1. Sn2PbCaO6 (space group No. 123): SevenNet-l3i5 (machine-learned potential) heat of formation -1.71 eV atom⁻¹
2. Sn4Sc8TeSe3 (space group No. 166): PET-OMat-S (machine-learned potential) heat of formation -1.01 eV atom⁻¹
3. Sc4PTe4 (space group I4/m): DFT-PBEsol heat of formation -1.22 eV atom⁻¹
4. NiTa3Ge2Si2 (space group No. 25): r2SCAN-L (remark: doubtful: it includes the strain energy of another functional's geometry) heat of formation -0.08 eV atom⁻¹
5. Pt4ErSr2Si3 (space group No. 115): PET-OMat-S (machine-learned potential) heat of formation -0.94 eV atom⁻¹
6. CrInFBrCl (space group No. 25), ferromagnetic configuration: DFT-PBEsol heat of formation -1.19 eV atom⁻¹
7. Ni3CoTa4Si4 (space group No. 25): PET-OMat-S (machine-learned potential) heat of formation -0.25 eV atom⁻¹
8. ZnSiO3 (space group Amm2): DFT-HSE06 heat of formation -2.32 eV atom⁻¹ [measured: ZnSiO3 (phase not stated): formation enthalpy -294.6 kcal/mol, or -2.555 eV/atom (298 K)]
9. LiAgGa2Se4 (space group I-4): DFT-HSE06 heat of formation -0.81 eV atom⁻¹
10. VMgI4 (space group No. 10): r2SCAN+D3(BJ) heat of formation -1.27 eV atom⁻¹
11. TaVIr10 (space group Imm2): DFT-PBEsol heat of formation -0.32 eV atom⁻¹
12. Co2NiGe2 (space group No. 51): PET-OMat-S (machine-learned potential) heat of formation -0.24 eV atom⁻¹
13. Ge5Se3Te2 (space group No. 166): DFT-PBEsol heat of formation -0.17 eV atom⁻¹
14. CuZn2Gd2 (space group No. 12): DFT-HSE06 heat of formation -0.25 eV atom⁻¹
15. In3MgEu4 (space group No. 166): DFT-r2SCAN heat of formation -0.49 eV atom⁻¹
16. AgRb5O2S (space group No. 123): MACE-MPA-0 (machine-learned potential) heat of formation -1.00 eV atom⁻¹
17. PbSi5CGe5 (space group No. 156): rSCAN (remark: doubtful: it includes the strain energy of another functional's geometry) heat of formation 0.33 eV atom⁻¹
18. CdPd2La2 (space group No. 127): DFT-r2SCAN heat of formation -0.81 eV atom⁻¹
19. AuNi9Si2 (space group No. 123): SevenNet-l3i5 (machine-learned potential) heat of formation -0.25 eV atom⁻¹
20. tetragonal CHN (space group I4mm): N12 (remark: doubtful: it includes the strain energy of another functional's geometry) heat of formation 0.28 eV atom⁻¹
21. Al2CuPt (space group No. 67): DFT-r2SCAN heat of formation -0.66 eV atom⁻¹
22. CsNiBr3 (cesium nickel tribromide) (space group No. 194): DFT-r2SCAN heat of formation -1.39 eV atom⁻¹
23. ZnBeSeTe (space group No. 46): DFT-r2SCAN heat of formation -0.65 eV atom⁻¹
24. Ni3Ba (space group No. 166): TM (remark: doubtful: it includes the strain energy of another functional's geometry) heat of formation 0.10 eV atom⁻¹